r2SCAN+rVV10 run on Al2Se3 (No. 62) finished: magnetic moment = 0.00 μB per atom
r2SCAN run on Ca5AlSi2 (I4/mcm) finished: magnetic moment = 0.00 μB per atom
PBE run on AlB2-type TbB2 (remark: 4f moments left out) finished: magnetic moment = 0.00 μB per atom
r2SCAN+U run on CrAlLi2O4 (No. 10) finished: magnetic moment = 0.00 μB per atom
PBE run on Ni3Si3Se2S (No. 31) finished: magnetic moment = 0.00 μB per atom
r2SCAN run on shandite (Pb2Ni3S2) finished: magnetic moment = 0.00 μB per atom
r2SCAN+U run on Cr4Na3O12 (No. 5) finished: magnetic moment = 0.00 μB per atom
r2SCAN run on KCd3InO5 (R3m) finished: magnetic moment = 0.00 μB per atom
HSE06 run on AgLu4Na3O8 (No. 166) finished: magnetic moment = 0.00 μB per atom
r2SCAN run on Ni2Sm4CaB6 (No. 166) (remark: 4f moments left out) finished: magnetic moment = 0.00 μB per atom
r2SCANh run on MnO2 (I4/m) finished: magnetic moment = 0.00 μB per atom
r2SCAN run on Cs2CdGeI6 (Pm) finished: magnetic moment = 0.00 μB per atom
HSEsol run on BeP2 (Pna21) finished: magnetic moment = 0.00 μB per atom
r2SCAN run on Th2TcN3 (Immm) finished: magnetic moment = 0.00 μB per atom
r2SCAN+U+rVV10 run on Cr5Li13O18 (No. 43) (remark: the magnetic order is undecided) finished: magnetic moment = 0.14 μB per atom
PBE run on InPtCe (No. 62) finished: magnetic moment = 0.28 μB per atom
r2SCAN run on A15 V3Ga (Pm-3n) finished: magnetic moment = 0.00 μB per atom
r2SCAN run on orthorhombic FeTe2 finished: magnetic moment = 0.00 μB per atom
r2SCAN run on PdRb2I5 (No. 12) finished: magnetic moment = 0.00 μB per atom
r2SCAN run on Ru2Cs3O8 (No. 166) (remark: the magnetic order is undecided) finished: magnetic moment = 0.23 μB per atom
r2SCAN run on BeFe4B (No. 97) finished: magnetic moment = 1.64 μB per atom
HSE06 run on RbTl2InF6 (R-3) finished: magnetic moment = 0.00 μB per atom
r2SCAN run on CuFeNa2As2 (No. 72) finished: magnetic moment = 0.00 μB per atom
r2SCAN run on SnIrZrLi (No. 186) finished: magnetic moment = 0.00 μB per atom